## In2AlSc3Y2N8 in #25
r2SCAN results
ε_∞ (isotropic average): 8.234
mean long-wavelength refractive index: 2.869